Calculated properties

PBEsol run on trigonal LuLa₃O₆ (space group P3m1) finished: theoretical band gap = 3.8 eV
HSE06 run on trigonal Cu₂YLaGe₂ (space group P-3m1) finished: density of states within about 0.2 eV of the Fermi level = 0.191 states/eV per atom